Calculated properties

Within r2SCAN+U, the (11-22) surface of Sr2CrNbO6 (P63/mmc) (remark: may be polar) is found to have a surface energy of 1.49 J/m².
The (101̄) surface of tetraarsenic tetrasulfide (No. 15) was studied in r2SCAN+rVV10, where its surface energy equals 0.18 J/m².